First-principles data

Crystal  Space group  Case  Theory  Formation energy [eV]
SnPtS2Te2  Pm  neutral S(i) center, 24-atom simulation cell, with respect to the elemental phases  r2SCAN+D3(BJ)  0.91
Mo2RuTe4  P1  neutral Te(Mo) center (site 3 of 4), 28-atom simulation cell, with respect to the elemental phases  PBEsol  3.39